Calculated properties

With r2SCAN meta-GGA, we obtain for LiAl$_{2}$NbO$_{6}$ (R3) (remark: without LO-TO splitting) a highest zone-center phonon of 750 cm⁻¹.
Calculations on W$_{3}$N$_{2}$ (R$\bar{3}$c) with HISS+SOC yield a density of states within about 0.2 eV of the Fermi level of 0.294 states/eV per atom.
With HISS, we obtain for Cu3PtCd8 (Pm-3m) a volume of 21 Å³ per atom.
Calculations on Zn3MoO6 (R-3) with PET-OMat-S (machine-learned potential) yield a lowest optical phonon at the zone centre (negative if imaginary) of -82.56 cm⁻¹.